Computed values

We ran r2SCAN meta-GGA on CoPtGe4 (space group R-3m) and found that its electrons per atom (filled shells, Co 3d) is 8.0, its band centre from the Fermi level (filled shells, Co 3d) is -1.91 eV, its electrons per atom (filled shells, Pt 5d) is 8.9, its band centre from the Fermi level (filled shells, Pt 5d) is -4.39 eV, its electrons per atom (filled shells, Ge 4s) is 1.5 and its band centre from the Fermi level (filled shells, Ge 4s) is -8.90 eV.